{"compound": "NbBr4(ads) on NbSi2(10-12) with Si termination", "method": "rev-vdW-DF2", "shortest Nb–Si bond length between adsorbate and surface [Å]": 2.54, "d_min(Nb_ads-Nb_surf) [Å]": 3.10, "shortest Br–Si bond length between adsorbate and surface [Å]": 2.40, "shortest Br–Nb bond length between adsorbate and surface [Å]": 2.76, "maximum Nb–Br bond distance in the adsorbate [Å]": 2.95}